NiAs-type IrSn, at 6 GPa; hybrid DFT (HSE06); calculated electronic band gap: 0.0 eV
Ba2Rh (P6_3mc); DFT (r2SCAN); calculated electronic band gap: 0.0 eV
RbLiZnF6 (P312), -0.75% uniaxial strain along [0001]; BEEF-vdW; calculated electronic band gap: 0.0 eV
half-Heusler HfRhSb (F-43m); hybrid DFT (HSE06); calculated electronic band gap: 1.5 eV
Ga3Al2N4P (Cm), +2% biaxial strain in the (010) plane, other dimensions held; hybrid DFT (HSE06); calculated electronic band gap: 0.9 eV
TlCuAgInCl6 (R3); DFT (LDA); calculated electronic band gap: 1.7 eV
Ti3Ru3Ir2RhAl3 (Imm2); DFT (r2SCAN); calculated electronic band gap: 0.2 eV
Ca3Zr2TiN6 (C2/m); DFT (LDA); calculated electronic band gap: 0.2 eV
ScGaAl2N4 (R3m), +1.5% biaxial strain in the (0001) plane; SOGGA; calculated electronic band gap: 2.6 eV
InZnAs2 (P2/m), on the lattice of InAuAs2; DFT (LDA); calculated electronic band gap: 0.0 eV
HfScB4 (P6/mmm), 2 + 2 superlattice; DFT-PBEsol; calculated electronic band gap: 0.0 eV
ordered CdS0.75Se0.25 (I4/mmm), +1% uniaxial strain along [100]; HISS; calculated electronic band gap: 1.2 eV
Rb3ClIBr (Imm2); hybrid DFT (HSE06); calculated electronic band gap: 5.0 eV
2H-tungsten(IV) selenide, +1.8% shear strain between [11-20] and [0001]; HSE12; calculated electronic band gap: 1.7 eV [observed: unstrained WSe2 (2H, P63/mmc): band gap = 1.2 eV (bulk, indirect)]
Mn2Nb5 (R-3m); AM05; calculated electronic band gap: 0.0 eV
CdHg5S2Se4 (P1); HISS+SOC; calculated electronic band gap: 0.5 eV